{"compound": "Hg2K3SbO6", "space_group": "C2/m", "method": "DFT (r2SCAN)", "average Bader volume per K atom [Å^3]": 18.3, "average Bader volume per Hg atom [Å^3]": 20.6, "average Bader volume per Sb atom [Å^3]": 9.6, "average Bader volume per O atom [Å^3]": 14.2}
{"compound": "Rb2FrH3", "space_group": "P-3m1", "method": "r2SCAN+rVV10", "electron effective mass in the ab plane [m_0]": 0.43, "c-axis electron effective mass [m_0]": 0.63}
{"compound": "Sr2MgIn", "space_group": "P4/mmm", "method": "DFT (r2SCAN)", "imaginary part of the dielectric constant due to interband transitions at 3 eV": 5.3, "imaginary part of the dielectric constant due to interband transitions at 5 eV": 2.2}
{"compound": "RaNi3V2O10H2", "space_group": "R-3m", "method": "hybrid DFT (HSE06)", "highest Ni on-site moment magnitude within atom-centered spheres [Bohr magnetons]": 1.69}
{"compound": "Al3Ga2Ca3", "space_group": "P63/mmc", "method": "DFT (r2SCAN)", "unscreened Drude ħω_p [eV]": 3.45, "lowest bare plasma energy over all polarisations [eV]": 3.22, "lowest plasmon frequency [eV]": 12.71, "solar absorptance of an opaque sample [%]": 42, "luminous transmittance of a 10 nm thick film [%]": 21, "width of the hyperbolic region [eV]": 0.00}
{"compound": "ScAgTe2", "space_group": "R-3m", "method": "r2SCAN shifted to the HSE06 gap + spin-orbit coupling", "refractive index in the long-wavelength limit": 3.31, "clamped-ion dielectric permittivity ε(∞)": 11.0, "n(589 nm)": 4.20, "birefringence in the long-wavelength limit": 0.196, "birefringence Δn at 589 nm": 0.287, "photon energy at which the direct absorption coefficient reaches 1 μm⁻¹ [eV]": 1.51}
{"compound": "V10BaO17", "space_group": "C2/c", "method": "r2SCAN+U shifted to the HSE06 gap", "n(589 nm) at 11° from the a axis": 2.79, "refractive index n along [010] at λ = 589 nm": 3.09, "refractive index n for 589 nm light polarised at 51° to the c axis": 4.22}
{"compound": "PaCoTe2", "space_group": "P1", "method": "r2SCAN+rVV10", "effective mass of electrons [m_0]": 1.20}